Simulation summary

Task: estimate the DFT (PBEsol) result for a supported Ta_3 cluster on θ-TaN(0001) terminated by a complete NH layer at the next N positions (lowest form found, including any reaction with the surface) (remark: it reacts with the surface, and a lower structure may well be missing; an idealized termination).
Answer: Hirshfeld-partitioned net spin moment on the supported cluster 0.0 μ_B and cluster adhesion energy referenced to the unrelaxed gas-phase cluster in its supported shape (positive means bound) 20.12 eV